DFT results

a calculation of masses (PBEsol's bands fitted to HSE06's, with spin-orbit coupling) predicts that MoS2 in P63/mmc has an assured hole Fermi surface complexity factor (HSE06) of 1 and an assured hole DOS mass mdh calculated with the HSE06 hybrid functional of 0.62 m_0.